A Ga atom (bonded to 4 O; 3.54 Å from the defect) at an O vacancy (charge 0; the missing O was bonded to 3 In and 1 Ga; nearest metals In at 1.9 Å, In at 2.2 Å, In at 2.5 Å, Ga at 3.1 Å and Ga at 3.5 Å) in amorphous In-Ga oxide (In:Ga = 3:1) was studied in r²SCAN (remark: not checked against measurements; a learned potential made the glass; it may ionize in a larger cell; includes a lasting rearrangement of the glass; with the core hole its sign may differ), where its ΔEB(Ga 1s, initial state) with respect to the pristine-film Ga average equals -0.28 eV and its initial-state Ga 1s core-level binding energy shift relative to the same atom in the defect-free structure equals -0.03 eV. A Ga atom (bonded to 5 O; to 4 O without the defect; 2.51 Å from the defect) at interstitial H (charge -1; as a hydroxyl; nearest metals Ga at 2.4 Å, Ga at 2.4 Å, Ga at 2.5 Å, Ga at 2.5 Å and Ga at 2.6 Å) in gallium zinc oxide (amorphous, 2 Ga per 1 Zn) was studied in r²SCAN (remark: not checked against measurements; a learned potential made the glass; metals trap two of the electrons, and in HSE06 such forms are almost never as stable as charge +1; without the cell's charged background, about 0.2 eV higher per unit of positive charge; with the core hole its sign may differ), where its ΔEB(Ga 1s, initial state) with respect to the pristine-film Ga average equals 0.28 eV and its initial-state Ga 1s core-level binding energy shift relative to the same atom in the defect-free structure equals -0.13 eV. A Ga atom (neighbours O at 1.83, 1.92, 1.92 and 2.06 Å; H at 1.71 Å; nearest metal Zn at 2.89 Å; 1.71 Å from the defect) at interstitial H (charge -1; as H on metal; nearest metals Ga at 1.7 Å, In at 2.0 Å, In at 2.4 Å, In at 3.2 Å and Ga at 3.4 Å) in underdense amorphous InGaZnO4 of density 4.75 g/cm³ was studied in r²SCAN (remark: not checked against measurements; a learned potential made the glass; usually not the lowest form at this charge; without the cell's charged background, about 0.2 eV higher per unit of positive charge; with the core hole its sign may differ), where its ΔEB(Ga 1s, initial state) with respect to the pristine-film Ga average equals -0.06 eV and its initial-state Ga 1s core-level binding energy shift relative to the same atom in the defect-free structure equals -0.41 eV. A Ga atom (bonded to 5 O; to 4 O without the defect; 2.48 Å from the defect) at interstitial H (charge -1; as a hydroxyl; nearest metals Ga at 2.4 Å, Ga at 2.5 Å, Zn at 2.6 Å, Zn at 2.7 Å and In at 2.8 Å) in amorphous In-Ga-Zn oxide (In:Ga:Zn = 1:3:2) was studied in r²SCAN (remark: not checked against measurements; a learned potential made the glass; metals trap two of the electrons, and in HSE06 such forms are almost never as stable as charge +1; without the cell's charged background, about 0.2 eV higher per unit of positive charge; with the core hole its sign may differ), where its ΔEB(Ga 1s, initial state) with respect to the pristine-film Ga average equals -0.19 eV and its initial-state Ga 1s core-level binding energy shift relative to the same atom in the defect-free structure equals -0.33 eV. A Ga atom (bonded to 4 O; 2.61 Å from the defect) at an O vacancy holding one H (charge +1; as H on metal; the missing O was bonded to 3 Ga; nearest metals Ga at 1.8 Å, Ga at 1.8 Å, Ga at 2.6 Å, Ga at 3.1 Å and Ga at 3.4 Å) in amorphous Ga2O3 (a-Ga2O3) was studied in r²SCAN (remark: not checked against measurements; a learned potential made the glass; without the cell's charged background, about 0.2 eV higher per unit of positive charge; with the core hole its sign may differ), where its ΔEB(Ga 1s, initial state) with respect to the pristine-film Ga average equals 0.67 eV and its initial-state Ga 1s core-level binding energy shift relative to the same atom in the defect-free structure equals 0.48 eV. A Ga atom (bonded to 4 O; 3.53 Å from the defect) at an O vacancy holding two H (charge 0; as two H on metals; the missing O was bonded to 1 In, 1 Ga and 2 Zn; nearest metals In at 1.9 Å, Zn at 2.4 Å, Zn at 2.4 Å, Ga at 2.7 Å and Zn at 3.4 Å) in a-InGaZnO (In:Ga:Zn = 1:1:2) was studied in r²SCAN (remark: not checked against measurements; a learned potential made the glass; includes a lasting rearrangement of the glass; with the core hole its sign may differ), where its ΔEB(Ga 1s, initial state) with respect to the pristine-film Ga average equals 0.62 eV and its initial-state Ga 1s core-level binding energy shift relative to the same atom in the defect-free structure equals 0.04 eV. A Ga atom (neighbours O at 1.83, 1.85, 1.87 and 1.87 Å; nearest metal Zn at 2.87 Å; 2.39 Å from the defect) at interstitial H (charge +1; as a hydroxyl; nearest metals Ga at 2.4 Å, Zn at 2.7 Å, In at 2.7 Å, Ga at 2.8 Å and In at 3.0 Å) in amorphous In-Ga-Zn oxide (In:Ga:Zn = 1:2:1) was studied in r²SCAN (remark: not checked against measurements; a learned potential made the glass; without the cell's charged background, about 0.2 eV higher per unit of positive charge; with the core hole its sign may differ), where its ΔEB(Ga 1s, initial state) with respect to the pristine-film Ga average equals 0.84 eV and its initial-state Ga 1s core-level binding energy shift relative to the same atom in the defect-free structure equals 0.62 eV. A Ga atom (bonded to 4 O; 3.75 Å from the defect) at an O vacancy holding one H (charge -1; as H on metal; the missing O was bonded to 2 In and 1 Zn; nearest metals In at 2.0 Å, Zn at 2.3 Å, In at 2.5 Å, Ga at 2.8 Å and Ga at 3.4 Å) in a-InGaZnO (In:Ga:Zn = 3:2:1) was studied in r²SCAN (remark: not checked against measurements; a learned potential made the glass; it may ionize in a larger cell; metals trap two of the electrons, and in HSE06 such forms are almost never as stable as charge +1; without the cell's charged background, about 0.2 eV higher per unit of positive charge; with the core hole its sign may differ), where its ΔEB(Ga 1s, initial state) with respect to the pristine-film Ga average equals 0.09 eV and its initial-state Ga 1s core-level binding energy shift relative to the same atom in the defect-free structure equals 0.11 eV. Within r²SCAN, a Ga atom (neighbours O at 1.81, 1.85, 1.88 and 1.96 Å; nearest metal Zn at 2.95 Å) in a-InGaZnO (In:Ga:Zn = 1:1:4) (sample 4, generated by quenching, no defect introduced) (remark: not checked against measurements; a learned potential made the glass) is found to have a ΔEB(Ga 1s, initial state) with respect to the pristine-film Ga average of 0.46 eV. A Ga atom (bonded to 5 O; 3.13 Å from the defect) at interstitial H (charge -1; as a hydroxyl; nearest metals Ga at 2.4 Å, Ga at 2.7 Å, In at 2.7 Å, Ga at 2.8 Å and Ga at 3.1 Å) in a-InGaZnO (In:Ga:Zn = 2:1:1) was studied in r²SCAN (remark: not checked against measurements; a learned potential made the glass; the structure isn't a minimum in HSE06; it may ionize in a larger cell; metals trap two of the electrons, and in HSE06 such forms are almost never as stable as charge +1; without the cell's charged background, about 0.2 eV higher per unit of positive charge; with the core hole its sign may differ), where its ΔEB(Ga 1s, initial state) with respect to the pristine-film Ga average equals -0.11 eV and its initial-state Ga 1s core-level binding energy shift relative to the same atom in the defect-free structure equals -0.34 eV. A Ga atom (bonded to 4 O; 3.23 Å from the defect) at interstitial H (charge -1; as H on metal; nearest metals Ga at 1.6 Å, Ga at 2.2 Å, Ga at 3.2 Å, Ga at 3.3 Å and In at 3.4 Å) in a-InGaZnO (In:Ga:Zn = 1:4:1) was studied in r²SCAN (remark: not checked against measurements; a learned potential made the glass; usually not the lowest form at this charge; includes a lasting rearrangement of the glass; without the cell's charged background, about 0.2 eV higher per unit of positive charge; with the core hole its sign may differ), where its ΔEB(Ga 1s, initial state) with respect to the pristine-film Ga average equals 0.47 eV and its initial-state Ga 1s core-level binding energy shift relative to the same atom in the defect-free structure equals 0.27 eV. A Ga atom (bonded to 4 O; 3.94 Å from the defect) at an O vacancy holding two H (charge 0; as two H on metals; the missing O was bonded to 1 Ga and 3 Zn; nearest metals Ga at 1.9 Å, Zn at 2.0 Å, Zn at 2.0 Å, Zn at 2.3 Å and Ga at 3.4 Å) in a-InGaZnO (In:Ga:Zn = 1:3:6) was studied in r²SCAN (remark: not checked against measurements; a learned potential made the glass; with the core hole its sign may differ), where its ΔEB(Ga 1s, initial state) with respect to the pristine-film Ga average equals 0.13 eV and its initial-state Ga 1s core-level binding energy shift relative to the same atom in the defect-free structure equals 0.03 eV. A Ga atom (bonded to 5 O; 2.38 Å from the defect) at an O vacancy (charge +2; the missing O was bonded to 4 In; nearest metals In at 2.4 Å, Ga at 2.4 Å, In at 2.6 Å, In at 2.7 Å and In at 2.7 Å) in a-InGaZnO (In:Ga:Zn = 3:1:1) was studied in r²SCAN (remark: not checked against measurements; a learned potential made the glass; the structure isn't a minimum in HSE06; without the cell's charged background, about 0.2 eV higher per unit of positive charge; with the core hole its sign may differ), where its ΔEB(Ga 1s, initial state) with respect to the pristine-film Ga average equals 0.25 eV and its initial-state Ga 1s core-level binding energy shift relative to the same atom in the defect-free structure equals 0.16 eV. Within r²SCAN, a Ga atom (bonded to 4 O; 4.00 Å from the defect) at an O vacancy holding two H (charge +2; as one H on metal and a hydroxyl; the missing O was bonded to 3 In and 1 Ga; nearest metals In at 2.1 Å, Ga at 2.1 Å, In at 2.4 Å, In at 2.6 Å and In at 3.3 Å) in amorphous In-Ga oxide (In:Ga = 2:1) (remark: not checked against measurements; a learned potential made the glass; without the cell's charged background, about 0.2 eV higher per unit of positive charge; with the core hole its sign may differ) is found to have a ΔEB(Ga 1s, initial state) with respect to the pristine-film Ga average of -0.02 eV and an initial-state Ga 1s core-level binding energy shift relative to the same atom in the defect-free structure of 0.09 eV. Within r²SCAN, a Ga atom (bonded to 5 O; to 6 O without the defect; 3.62 Å from the defect) at interstitial H (charge -1; as a hydroxyl; nearest metals Ga at 2.4 Å, In at 2.5 Å, In at 2.8 Å, Ga at 2.9 Å and Ga at 3.0 Å) in indium gallium oxide (amorphous, 1 In per 2 Ga) (remark: not checked against measurements; a learned potential made the glass; it may ionize in a larger cell; metals trap two of the electrons, and in HSE06 such forms are almost never as stable as charge +1; without the cell's charged background, about 0.2 eV higher per unit of positive charge; with the core hole its sign may differ) is found to have a ΔEB(Ga 1s, initial state) with respect to the pristine-film Ga average of 0.32 eV and an initial-state Ga 1s core-level binding energy shift relative to the same atom in the defect-free structure of -0.24 eV.